Calculated properties

- Hf2GeSiTe2 (P-4m2), Ta_Hf, 1/8 substitution: DFT-PBE density of states within about 0.4 eV of the Fermi energy 0.240 states/eV per atom
- Si2CGe (P3m1), P substituting for Ge, 11.1% P: DFT-PBEsol density of states within about 0.4 eV of the Fermi energy 0.247 states/eV per atom
- hexagonal YPdAl (P-62m): DFT-r2SCAN density of states within about 0.4 eV of the Fermi energy 0.617 states/eV per atom
- niobium gallium carbide MAX phase (P63/mmc), Ga_i^×, supercell of 32 atoms: DFT-PBE density of states within about 0.4 eV of the Fermi energy 0.394 states/eV per atom
- Si5PC2 (Cm), dopants close together: GFN1-xTB (tight binding) density of states within about 0.4 eV of the Fermi energy 0.096 states/eV per atom, energy of the pair relative to the two isolated defects -1.274 eV
- C15 ZrV2, Ti_Zr, doped with 25% titanium: DFT-PBEsol density of states within about 0.4 eV of the Fermi energy 1.678 states/eV per atom
- HfMoSe3Te (P3m1), Ta_Mo, 1/4 substitution: rev-vdW-DF2 density of states within about 0.4 eV of the Fermi energy 0.531 states/eV per atom
- CdCuAl4O8 (F-43m): PBE+U (remark: doubtful: the average over energy may be far from the value at the Fermi level itself, and can even change the other way) density of states within about 0.4 eV of the Fermi energy 0.225 states/eV per atom, spin polarization P close to the Fermi level -86.41 %